* Hf$_3$VAl$_2$C$_2$ (P3m1, no. 156), (11$\bar{2}$0) surface, film thickness 6.3 Å: PBEsol average DOS within approximately ±0.2 eV of the Fermi level 0.656 states/eV per atom
* Ta2Rh3 (Fdd2): r2SCAN+D3(BJ) average DOS within approximately ±0.4 eV of the Fermi level 0.605 states/eV per atom